With HISS, we obtain for YTlSeTe [R3m] a calculated widest gap in the density of states around E$_{F}$ of 1.680 eV and a calculated HOMO-LUMO energy gap ΔE$_{HL}$ of 1.680 eV.
With DFT-HSE06, we obtain for a (0001) thin film of Ni$_{2}$AgIn$_{2}$ (~10 Å thick, indexed on the ordered crystal's axes) a calculated band gap of 0.00 eV.